{"compound": "TiV2Co", "space_group": "Immm", "method": "MACE-MPA-0 (machine-learned potential)", "E_form [eV atom⁻¹]": -0.1}